DFT results

HSE06 run on rutile SnO₂, P-for-O substitution, charge state +3, P relaxed off-center, resembling an interstitial–vacancy pair finished: distance from P to O (the 3rd nearest O among the neighbors of P and of its starting site) = 3.73 Å, stretching force constant between P and O (the 3rd nearest O among the neighbors of P and of its starting site) = -0.7 eV/Å²
HSE06 run on bixbyite In2O3 (Ia-3), interstitial P, charge +5 finished: distance from P to O (the nearest O) = 1.53 Å, distance from P to O (the 2nd to 4th nearest O) = 1.54 Å